optB88-vdW//rev-vdW-DF2 run on surface dissociation step SiI2* + * → SiI* + I* on Co/Si-terminated CoSi(100) (remark: not checked against measurements) finished: reaction energy (each species adsorbed separately) = 0.02 eV
optB88-vdW//rev-vdW-DF2 run on cyclo[BBB]* ring opening to BBB* over Ru(10-15) (remark: not checked against measurements) finished: reaction energy (each species adsorbed separately) = -0.58 eV
ωB97M-V//r2SCAN+rVV10 run on amorphous SiO2 surface bearing 4.1 OH groups per nm², reaction O-H* + SiH3(NSi2H6) → O-SiH2(NSi2H6)* + H2, supercell area of 1.45 nm² (remark: not checked against measurements; one patch of a glass that a learned potential made; the slab has a lower form) finished: reaction energy (from the separated reactants to the adsorbed products) = -1.43 eV, reaction energy (from the separated reactants to the separated products) = -1.37 eV, desorption energy of the gaseous product = 0.06 eV
rev-vdW-DF2 run on the reaction MoO2Cl2* + H* → MoO2Cl* + HCl* on Mo(321) (remark: this method puts whole depositions too far uphill) finished: reaction energy (each species adsorbed separately) = 2.11 eV
rev-vdW-DF2//r2SCAN+rVV10 run on hydrogen-covered silicon (001) 2×1 surface, reaction SiHSiH3(g) + H* → SiH2(SiH3)* (insertion in a surface bond) at a surface Ge atom next to Ge, surface supercell of 2.36 nm² (remark: not checked against measurements; a structure isn't fully relaxed) finished: reaction energy (from the separated reactants to the product) = -2.91 eV
r2SCAN+rVV10 run on bare tungsten(110), reaction Zr(NMe2)4 → Zr(NMe2)3* + NMe2* (Zr(NMe2)4 = tetrakis(dimethylamido)zirconium) at a full inhibitor layer of bis(dimethylamino)dimethylsilane (bound by SiMe2(NMe2)2 → SiC4H12N* + C2H6N*; 1.3 per nm²), supercell area of 1.48 nm² (remark: not checked against measurements; a product has no bond to the surface, and might desorb; includes a rearrangement of the surface; the inhibitors move aside, over an unknown barrier) finished: reaction energy (from the separated reactants to the adsorbed products) = -0.72 eV
rev-vdW-DF2 run on elementary step NbCl5(ads) + Si(ads) → NbCl4(ads) + SiCl(ads) on the Si-terminated (10-12) surface of NbSi2 (remark: this method puts whole depositions too far uphill) finished: reaction energy (each species adsorbed separately) = -0.55 eV
rev-vdW-DF2 run on Ti(CH2)* dissociation to Ti* + CH2* over N/Ti-terminated TiN(100) (remark: this method puts whole depositions too far uphill) finished: reaction energy (each species adsorbed separately) = 1.59 eV
optB88-vdW//r2SCAN+rVV10 run on bare copper(111), reaction C4H9S* + H2 → BuSH + H* at a full inhibitor layer of butanethiol (bound by BuSH → C4H9S* + ½ H2; 6.1 per nm²), supercell area of 1.48 nm² (remark: r2SCAN+rVV10 missed its lab check on layers' densities and losses) finished: reaction energy (from the separated reactants to the adsorbed products) = 0.74 eV, reaction energy (from the separated reactants to the separated products) = 1.70 eV, reaction energy (from the separated reactants to the separated products, with the surface annealed) = 1.45 eV, desorption energy of the gaseous product = 0.96 eV
RPBE//rev-vdW-DF2 run on the reaction NH2NH* → NHNH* + H* on Mo/N-terminated β-Mo2N(001) (remark: not checked against measurements) finished: reaction energy (each species adsorbed separately) = -0.58 eV
rev-vdW-DF2 run on reaction SiF3I(a) → SiF3(a) + I(a) on IrSi(011), Si termination, b < a < c axis convention (remark: not checked against measurements) finished: reaction energy (each species adsorbed separately) = -1.66 eV
optB88-vdW//r2SCAN+rVV10 run on amorphous InGaZnO4 surface bearing 6.9 OH groups per nm², reaction [C4H9S]* + Hf(NMe2)4 → NMe2* + [C4H9S]Hf(NMe2)3 (Hf(NMe2)4 = tetrakis(dimethylamido)hafnium) at a full inhibitor layer of butanethiol (bound by BuSH + OH* → C4H9S* + H2O; 5.2 per nm²), less one molecule per cell,, supercell area of 1.16 nm² (remark: not checked against measurements; one patch of a glass that a learned potential made; the slab has a lower form) finished: reaction energy (from the separated reactants to the adsorbed products) = -0.05 eV, reaction energy (from the separated reactants to the separated products) = 1.00 eV
RPBE//rev-vdW-DF2 run on reaction TiF4* + Si* → TiF3* + SiF* on Si-terminated C49-TiSi2(021) (axes a < c < b) (remark: this method puts whole depositions too far uphill; the surface itself rearranges) finished: reaction energy (each species adsorbed separately) = -0.46 eV
optB88-vdW//rev-vdW-DF2 run on the reaction SiCl3F* → SiCl2F* + Cl* on Ni/Si-terminated NiSi(111) (remark: not checked against measurements) finished: reaction energy (each species adsorbed separately) = -1.42 eV
r2SCAN+rVV10//rev-vdW-DF2 run on SiH3Cl* -> SiH3* + Cl* on RhSi(011) with the MnP structure, Si-terminated, in the b < a < c setting (remark: not checked against measurements) finished: reaction energy (each species adsorbed separately) = -1.23 eV
RPBE//rev-vdW-DF2 run on decomposition of adsorbed Ta(NH3)Cl4 to adsorbed Ta(NH3)Cl3 and adsorbed Cl on the nitrogen-terminated (10-11) face of ε-TaN (remark: this method puts whole depositions too far uphill) finished: reaction energy (each species adsorbed separately) = -0.88 eV
r2SCAN+rVV10 run on borophosphosilicate glass with three B and two P to 14 Si (modelled as Si28B6P4O75), reaction Si-O + HF → Si-F + H-O of one molecule with one Si-O bond, at one 1.61 Å bond picked as typical, with the attacked Si bonded to 4 O, and the leaving O to 2 Si at an angle of 137° to the bond (remark: this method missed its lab check on reaction energies; the glass is a bond-switching model) finished: reaction energy (from the free gas and the empty glass, negative if favourable) = -0.20 eV
rev-vdW-DF2 run on CF3C(O)2CC(CF3)O* dissociation into CC(CF3)O* and CF3C(O)O* on Rh(211) (remark: not checked against measurements) finished: reaction energy (each species adsorbed separately) = -1.81 eV
rev-vdW-DF2 on r2SCAN+rVV10 geometries run on Si44N62H26 supercell representing amorphous SiN:H with 20 at% H, reaction Si-N + H2S → Si-SH + H-N of one molecule with one Si-N bond, typical-bond average, N = 3 (remark: the same calculation in r2SCAN+rVV10 missed its lab check on reaction energies; the glass is a bond-switching model; many such bonds gave no path; at some sites the attacked bond doesn't fully break; at some sites it includes a lasting rearrangement of the glass) finished: reaction energy (from the free gas and the empty glass, negative if favourable) = 2.09 eV
RPBE//r2SCAN+rVV10 run on otherwise H-covered 4H-SiC(000-1) with bilayer steps, reaction SiHCl(g) → SiHCl* (addition to dangling bonds; the Si atom bridges the two sites) at an atom of a step's edge and a top atom bonded to it (bare Si and bare C), 2.62 nm² cell (remark: not checked against measurements; other bonds change too) finished: reaction energy (from the separated reactants to the product) = -2.15 eV
r2SCAN+rVV10//rev-vdW-DF2 run on the reaction Al(C2H5)* → Al* + C2H5* on Al/Sc-terminated Al3Sc(111) precovered with 13.8 Al per nm², 1.16 nm² cell (remark: this method puts whole depositions too far uphill) finished: reaction energy (each species adsorbed separately) = 0.37 eV
r2SCAN+rVV10 run on Cu2O(100) surface bearing 5.6 bridging OH groups per nm², representing the native oxide of copper, reaction RuCp2 → C10H9Ru* + H* (by C-H scission, and then H2O leaves to the gas, taking the surface's OH with it; RuCp2 = bis(cyclopentadienyl)ruthenium), supercell area of 1.43 nm² (remark: not checked against measurements; the gaseous product is hardly bound there) finished: reaction energy (from the separated reactants to the adsorbed products) = 0.18 eV
HSE06-D3(BJ)//r2SCAN+rVV10 run on clean Si(001)-2×1, strained by −1.5% in its plane, reaction Si2H6(g) → SiH3* + SiH3* (dissociative adsorption; the two halves go to facing atoms of two dimer rows) at whichever two nearby dimer atoms give the lowest path (bare Si and bare Si), 2.29 nm² cell (remark: not checked against measurements; a state with two lone dangling bonds may have a lower, spin-polarized form) finished: reaction energy (from the separated reactants to the product) = -2.28 eV
optB88-vdW//rev-vdW-DF2 run on H loss from CNH2* to give CNH* and H* on the Si-terminated (10-11) facet of hexagonal-phase MoSi2 (remark: not checked against measurements) finished: reaction energy (each species adsorbed separately) = -0.29 eV